DFT results

rhombohedral CsRbK2CuAs2 (space group R3m, #160) / DFT-r2SCAN / volume 39.2 Å³ per atom
trigonal BaGe2Te3 (space group P-3m1, #164) / rVV10+SOC / lowest optical phonon at the zone centre (negative if imaginary) -61.86 cm⁻¹
Sc2YAl2N5 (space group R-3m) / DFT-PBEsol / static permittivity 37.1
orthorhombic elemental fluorine (space group Cmce, #64), at 1 GPa / HSE06+D3 / volume 13.9 Å³ per atom
tetragonal Ti2WRh (space group P4/mmm, #123) / DFT-PBEsol / resistivity at 300 K 14.4 μΩ cm
HgBiP (space group R3m) / DFT-PBEsol / shear modulus (Hill average) 10.73 GPa / Young's modulus (Hill average) 28.45 GPa / elastic constant C11 54.43 GPa / elastic constant C12 25.69 GPa / elastic constant C13 16.65 GPa / elastic constant C33 31.01 GPa
orthorhombic CdBe3S3Se (space group Pmm2, #25) / TM / volume 17.2 Å³ per atom
rhombohedral KReCl6 (space group R-3, #148) / PET-OMat-S (machine-learned potential) (remark: doubtful: it relaxed to a cell whose proportions differ from the given one's by over 8%) / shear modulus (Hill average) 2.19 GPa / Young's modulus (Hill average) 5.90 GPa / elastic constant C11 6.54 GPa / elastic constant C12 3.87 GPa / elastic constant C13 6.87 GPa / elastic constant C33 23.14 GPa
hexagonal YAu2Al3 (space group P6/mmm, #191) / PET-OMAD-S (machine-learned potential) / lowest optical phonon at the zone centre (negative if imaginary) 90.98 cm⁻¹
trigonal Pb2Hg4STe5 (space group P3m1, #156), on the lattice of Cd2Hg4STe5 / DFT-PBEsol (remark: without LO-TO splitting) / top optical phonon 190 cm⁻¹
tetragonal HfFeNiSi2 (space group I-4m2, #119) / DFT-r2SCAN / volume 13.3 Å³ per atom
wakefieldite (yttrium vanadate), +1% uniaxial strain along [001] / HSEsol / computed smallest direct gap 4.342 eV [experimental value: unstrained YVO4 (I41/amd): band gap 3.8 eV]